First-principles data

| Formula | Symmetry | Functional | Result |
|---|---|---|---|
| tetragonal KMgP | P4/nmm | r2SCAN with spin-orbit coupling | r²SCAN spin-splitting energy ΔE at the VBM 0.000 meV; Rashba parameter at the VBM (r2SCAN) 0.00 eV Å; spin splitting at the bottom of the conduction band with the r2SCAN meta-GGA 0.000 meV; Rashba parameter at the conduction band minimum (r2SCAN) 0.00 eV Å; valley splitting at the valence band maximum (r2SCAN) 0.000 meV |
| hexagonal ordered KW1.5Mo1.5Se3 | P-6 | r2SCAN with spin-orbit coupling | r²SCAN spin-splitting energy ΔE at the VBM 4 meV; spin splitting at the bottom of the conduction band with the r2SCAN meta-GGA 7 meV; valley splitting at the valence band maximum (r2SCAN) 4 meV |
| orthorhombic Na2PtSe2 | Cmc21 | r2SCAN with spin-orbit coupling | r²SCAN spin-splitting energy ΔE at the VBM 13 meV; Rashba parameter at the VBM (r2SCAN) 0.15 eV Å; single-axis spin fraction at the valence band edge in r²SCAN 86 %; overall uniaxial spin fraction at the valence band maximum in r²SCAN 84 %; spin splitting at the bottom of the conduction band with the r2SCAN meta-GGA 16 meV |
| orthorhombic TlBiSeBr2 | Pnma | r2SCAN with spin-orbit coupling | r²SCAN spin-splitting energy ΔE at the VBM 0.000 meV; Rashba parameter at the VBM (r2SCAN) 0.00 eV Å; spin splitting at the bottom of the conduction band with the r2SCAN meta-GGA 0.000 meV; Rashba parameter at the conduction band minimum (r2SCAN) 0.00 eV Å; valley splitting at the valence band maximum (r2SCAN) 0.000 meV |